First-principles data

GGA-PBE gives the (100) surface of Co2NiSi6 [Immm] (3.8 Å film) a surface formation energy of 1.51 J m-2.

RPBE gives a (11-20) slab of YAlO3 (yttrium monoaluminate) [R-3c] (slab thickness = 5.3 Å) (remark: doubtful: it includes the strain energy of another functional's geometry) a surface formation energy of 1.09 J m-2.

WC predicts that the (001) surface of alpha-cristobalite GeO2 [P41212] (18.0 Å film) (remark: doubtful: it includes the strain energy of another functional's geometry) has a surface formation energy of 1.58 J m-2.

r²SCAN predicts that the NbMo2CN2 (11-20) surface [P3m1] (slab thickness = 5.8 Å) (remark: doubtful: it includes the strain energy of another functional's geometry) has a surface formation energy of 2.82 J m-2.

GGA-PBEsol gives the LiAgCl2 (110) surface [P4/mmm] (slab thickness = 5.3 Å) a surface formation energy of 0.14 J m-2.

PET-OMat-S (machine-learned potential) gives the orthorhombic platinum monogermanide (100) surface (slab thickness = 8.7 Å) a surface formation energy of 1.14 J m-2.

BLYP predicts that the MoGeSi (110) surface [I4mm] (slab thickness = 6.9 Å) (remark: doubtful: it includes the strain energy of another functional's geometry) has a surface formation energy of 1.20 J m-2.

As measured, InAs (F-43m) has a surface energy of 0.43 J/m² (single crystal, (110) face, indentation). GGA-PBE gives the wurtzite indium monoarsenide (11-20) surface (slab thickness = 8.7 Å) a surface formation energy of 0.39 J m-2.

revPBE predicts that the (11-20) surface of CdZnS2 [P3m1] (7.9 Å film) (remark: doubtful: it includes the strain energy of another functional's geometry) has a surface formation energy of 0.25 J m-2.

PBE+D4 predicts that the BaSrO2 (110) surface [P4/mmm] (slab thickness = 8.2 Å) (remark: doubtful: it includes the strain energy of another functional's geometry) has a surface formation energy of 0.50 J m-2.

EAM (force field) gives the MoAl5 (10-10) surface [P6_322] (slab thickness = 12.7 Å) a surface formation energy of 1.33 J m-2.

BLYP gives the MoRu (11-20) surface [P-6m2] (slab thickness = 9.6 Å) (remark: doubtful: it includes the strain energy of another functional's geometry) a surface formation energy of 1.80 J m-2.

GGA-PBEsol predicts that a (001) slab of ZrTiO4 (zirconium titanate) [P2/c] (slab thickness = 10.2 Å) has a surface formation energy of 1.10 J m-2.

GGA-PBE predicts that the C54 titanium digermanide (001) surface (slab thickness = 8.7 Å) has a surface formation energy of 1.52 J m-2.

LDA gives the ScAlN2 (11-20) surface [R3m] (slab thickness = 6.5 Å) a surface formation energy of 1.74 J m-2.

PET-MAD-S 1.6 (machine-learned potential) gives the LaScGe (100) surface [I4/mmm] (slab thickness = 6.5 Å) a surface formation energy of 1.26 J m-2.

GGA-PBE predicts that the layered LiMoO2 (11-20) surface [R-3m] (slab thickness = 8.3 Å) (remark: doubtful: it includes the strain energy of another functional's geometry) has a surface formation energy of 1.49 J m-2.

rigid-ion Morse (force field) gives the MgNi2O3 (10-10) surface [P-3m1] (slab thickness = 7.7 Å) a surface formation energy of 2.91 J m-2.

LDA predicts that the VMn (110) surface [Pm-3m] (slab thickness = 8.0 Å) (remark: doubtful) has a surface formation energy of 3.57 J m-2.

SevenNet-0 (machine-learned potential) gives a (10-10) slab of FePd (iron palladium) [P6_3/mmc] (slab thickness = 9.3 Å) a surface formation energy of 1.35 J m-2.

MACE-MPA-0 (machine-learned potential) gives the V2SbTeS (010) surface [P2_1/m] (slab thickness = 8.3 Å) a surface formation energy of 0.55 J m-2.

PET-OMat-S (machine-learned potential) predicts that the Y2Ni2Ge (100) surface [Immm] (slab thickness = 4.1 Å) has a surface formation energy of 1.24 J m-2.

PET-OMat-S (machine-learned potential) gives the cubic zirconium(III) nitride (110) surface (slab thickness = 8.1 Å) a surface formation energy of 2.27 J m-2.

GGA-PBEsol gives a (11-20) slab of CdHfO3 (cadmium hafnate) [R3c] (slab thickness = 8.3 Å) a surface formation energy of 1.29 J m-2.